Simulation summary

Compound  Case  Functional  Remark  Result
bare Mo(110)  C atom (bonded to H and 2 C) of intact adsorbed Pt(MeCp)Me3, coverage 0.89 per nm²  RPBE ΔSCF on r2SCAN+rVV10 geometries  not checked against measurements; partly dissociated, with a bond stretched by over 18%  core-level C 1s binding-energy shift (relative to C bonded to H, 2 C and Pt in gaseous Pt(MeCp)Me3, 1.43, 1.43 and 2.33 Å from its heavy neighbours, after adding the adsorbate-free surface's work function) -1.75 eV
fcc Ag  diffusion of interstitial F, path: the lowest for long-range travel  PBEsol  this method missed its lab check  activation volume for migration (positive when the barrier increases with pressure) 2.0 Å3; biaxial strain sensitivity of the activation energy for migration, (111) plane, tension positive, signed minimum over orientations -102 meV/%; rate of change of the diffusion barrier with equibiaxial tensile strain in the (111) plane, highest value over orientations 12 meV/%; strain sensitivity of the diffusion (migration) barrier, ∂Em/∂ε, uniaxial stress along [100], tension positive -2 meV/%
electron-induced dipolar dissociation of gaseous AsF₂Cl into F⁻ and AsFCl⁺  -  ωB97M-V//ωB97X-D3(BJ)  not checked against measurements  thermochemical threshold at 0 K 10.17 eV
amorphous InGaZnO4 of low density (5.24 g/cm³)  O atom (bonded to 3 In and 1 Ga; 3.12 Å from the defect) at an O vacancy (charge +2; the missing O was bonded to 1 In, 1 Ga and 1 Zn; nearest metals In at 2.5 Å, Zn at 2.7 Å, Ga at 2.8 Å, Zn at 3.0 Å and In at 3.1 Å)  LAK on r2SCAN geometries  such values missed their lab check; a learned potential made the glass  ¹⁷O quadrupole coupling C_Q (eQV_zz/h) -4.13 MHz